Computed values

| Crystal | Space group | Case | Functional | Remark | ²⁹Si a_iso [MHz] | ²⁹Si anisotropic hyperfine parameter b (with A∥ = a + 2b) [MHz] |
|---|---|---|---|---|---|---|
| diamond cubic elemental silicon | No. 227 | substitutional titanium impurity (TiSi), charge -1, spin 1/2, about D2d symmetry, nucleus: Si with 4 Si at 2.35 to 2.36 Å, 7.71 Å from the atom with the most spin, mean of 4 alike | HSE06 | sensitive to the k-mesh; the isotropic part lacks core polarization | 0.97 | 0.11 |
| 4H-carborundum | - | vacancy–titanium defect pair (VC–TiSi), 4H polytype, charge +1, spin 1/2, on the hexagonal site of C and the quasi-cubic site of Si, about Cs symmetry, nucleus: Si with 4 C at 1.88 to 1.93 Å, 4.79 Å from the atom with the most spin | PBEsol on HSE06 geometries | the isotropic part lacks core polarization | -19.8 | -2.85 |
| beta-trisilicon tetranitride | - | nitrogen-site phosphorus (PN), charge +1, spin 1/2, on the N site with 3 Si at a mean 1.73 Å, about C3h symmetry, nucleus: Si with 4 N at 1.72 to 1.74 Å, 3.97 Å from the atom with the most spin, mean of 6 alike | r2SCAN on HSE06 geometries | this charge is never the stable one; the isotropic part lacks core polarization | -0.50 | -0.20 |